First-principles data

| Compound | Symmetry | System | Theory | Remark | Density [g/cm3] | Nearest-neighbor distance averaged over all atoms [Å] | Shortest Fe nearest-neighbour distance [Å] | Longest center-to-vertex distance in the Fe coordination polyhedron [Å] | out-of-plane strain normal to (110) [%] |
|---|---|---|---|---|---|---|---|---|---|
| cubic Fe4TiZn | F-43m, No. 216 | (110)-plane biaxial strain: +1.6% | PBEsol | doubtful | 7.666 | 2.448 | 2.290 | 2.384 | -1.104 |